Computed values

## VRb2PAs (No. 71), at 3 GPa
GGA-PBEsol results
density of states at the Fermi level: 0.396 states/eV per atom
spin polarisation near the Fermi level: 31.36 %
largest spin moment on one atom: 1.727 μB

## CrNb3N4 (No. 44), at 12 GPa
optB88-vdW results
density of states at the Fermi level: 0.341 states/eV per atom